{"formula": "θ-Al2O3", "case": "H_{i}–V_{O} pair, charge 0, spin 1/2, on the O site with 3 Al at a mean 1.79 Å, about Cs symmetry, nucleus: Al with 3 O at 1.76 to 1.80 Å and 1 H at 1.93 Å, with the most spin, mean of 2 alike", "xc": "r²SCAN on HSE06 geometries", "remark": "this charge is never the stable one", "²⁷Al quadrupolar coupling constant [MHz]": 13.7, "N↑ − N↓ in the atom's Voronoi cell [electrons]": 0.243}
{"formula": "wurtzite AlN", "sg": "P6_3mc", "case": "H_{i}–Ca_{Al} pair, charge -1, spin 1/2, about Cs symmetry, nucleus: Al with 4 N at 1.88 to 1.90 Å, 4.02 Å from the atom with the most spin", "xc": "hybrid DFT (HSE06)", "remark": "this charge is never the stable one", "²⁷Al quadrupolar coupling constant [MHz]": 2.01, "η_EFG": 0.37, "N↑ − N↓ in the atom's Voronoi cell [electrons]": 0.009, "atomic s spin population ρs (PAW sphere) [electrons]": 0.003, "p-projected spin magnetization within the atom's PAW sphere [electrons]": 0.005, "Nd↑ − Nd↓ in the atom's PAW sphere [electrons]": 0.001}